We ran LDA on Mg-doped wurtzite ZnO with Mg on 50% of cation sites ((0001) film at 0% biaxial strain, one quasi-random Zn24Mg24O48 cell, single domain) (remark: not checked against measurements) and found that its piezoelectric modulus e33 is 1.56 C/m², its piezoelectric modulus e31 is -0.68 C/m², its piezoelectric modulus e15 is -0.48 C/m² and its e31,eff of a substrate-clamped thin film is -1.60 C/m².
When a neutral C atom interacting with a neutral Sn atom in vacuum (lowest electronic state found, positive if the Sn end is positive) is calculated with scalar-relativistic r²SCAN, the dipole moment with the atoms 0.15 Å apart is -0.26 D, the dipole moment with the atoms 0.2 Å apart is -0.01 D, the dipole moment with the atoms 0.25 Å apart is 0.17 D, the dipole moment with the atoms 0.3 Å apart is -0.03 D, the dipole moment with the atoms 0.35 Å apart is -0.60 D and the dipole moment with the atoms 0.4 Å apart is -1.44 D.
When a C atom (in C6H16NSi; bonded to H, 2 C and N; one of 2 alike) of reacted SiH3(NiPr2) (split into C6H16NSi (on Ga and O) and H (on Zn)) on bare non-crystalline InGaZnO4 (coverage 0.86 per nm²) is calculated with r²SCAN+rVV10 (remark: one small patch, and a learned potential made the glass; other products may be lower), the interatomic distance between bonded C and H atoms is 1.09 Å, the C–C bond length is 1.52 Å, the interatomic distance between bonded C and N atoms is 1.54 Å and the height above the topmost non-hydrogen atom of the adsorbate-free surface is 0.3 Å.
We ran RPBE on Ni at the Σ3 (112)[1-10] symmetric tilt grain boundary (coherent twin) in bcc Mo (1.37 solute atoms per nm²) (remark: the same calculation in r2SCAN missed its lab check) and found that its impurity segregation energy at its preferred segregation site, relative to its preferred site in bulk molybdenum (negative if bound) is -0.39 eV.
When SiFCH3(ads) → CH3(ads) + SiF(ads) on NbSi2(10-12) with Si termination is calculated with r²SCAN+rVV10//rev-vdW-DF2 (remark: not checked against measurements), the reaction energy for separately adsorbed reactants and products is -0.57 eV.
We ran PBEsol ΔSCF on HSE06 geometries on a Hf atom (bonded to 5 O at 1.95 to 2.15 Å and 1 F at 2.17 Å; bonded to the added F; 1.5 Å into the amorphous HfO2 from the interface) at an O vacancy with added F (charge +1; 0.6 Å into the amorphous In3GaZn2O8 from the interface) in a stack of a-HfO2/a-In3GaZn2O8 stack (remark: atoms' shifts narrowly missed their lab check; one small model of the interface; includes a wider rearrangement of the stack; the frozen core made Hf's shifts 21% too large in test molecules) and found that its Hf 4f chemical shift relative to the same atom in the absence of the defect is 0.37 eV, its initial-state Hf 4f binding energy shift relative to the same atom in the defect-free structure is 0.33 eV and its final-state component of the Hf 4f CLS vs. the same atom in the defect-free cell is 0.04 eV.
We ran r²SCAN+rVV10//rev-vdW-DF2 on Ni(CO)3(ads) → Ni(CO)2(ads) + CO(ads) on δ-Ni2Si(100) with Ni termination, axes b < a < c (remark: this method puts whole depositions too far uphill) and found that its reaction energy for separately adsorbed reactants and products is -0.23 eV.
We ran r²SCAN+rVV10 on rescaled rev-vdW-DF2 geometries on the Al/Co-terminated (110) face of CoAl with one tantalum atom substituted at a top-layer aluminum site (remark: the same calculation in rev-vdW-DF2 missed its lab check on pure metals; the slab may have a lower magnetic state) and found that its Ta-for-Al substitution energy vs. solid tantalum and aluminum is 0.65 eV and its energy of the impurity at this site relative to the same kind of site 4.1 Å deep (negative means more stable here) is -0.25 eV.
When the band of the symmetric N-H stretch of hydrogen-bonded NH2 bonded to N (one mode per cell) at the reacting site after the step N-MoF5* + N2H4 → N-MoF4(NHNH2)* + HF (earlier: MoF6 binds at N-H and loses F as HF; one surface proton had also moved) on β-Si3N4(0001) with 6.0 NH2 and 6.0 NH per nm² (1.5 nm² cell) is calculated with rev-vdW-DF2 (remark: the product may have lower forms), the mean bond distance of the stretching bonds is 1.027 Å.
When Cl⁺ fragment ion production via e⁻ + WSCl2 → WSCl + Cl⁺ + 2e⁻ in the gas phase is calculated with CCSD(T)//ωB97X-D3(BJ) (remark: not checked against measurements; a ground state's spin is unsure), the 0 K thermochemical threshold energy is 17.37 eV.
When the aqueous cleavage of the Ga-As bond of GaCl2(H2O)-AsH2 (a cluster model of GaAs) by H3PO4 (3 further explicit waters, etchant at 1 mol/L, a path on which the metal first binds the new group) is calculated with ωB97M-V/C-PCM//B3LYP-D4 (remark: this method missed its lab check; includes the metal's uptake of water; the metal may hold too few waters), the relative Gibbs energy of the post-reaction complex (25 °C, separated reactants as zero) is -8.5 kJ mol⁻¹.
We ran rev-vdW-DF2 on O in place of one Ru atom 4.4 Å below the Ru(10-11) surface (O relaxes off the site) and found that its O z-coordinate relative to the top atoms of the clean slab (positive towards vacuum) is -3.88 Å, its off-center displacement of O is 0.99 Å, its nearest O–Ru separation is 1.98 Å, its Bader effective charge of O is -0.83 e and its maximum host-atom displacement is 0.07 Å.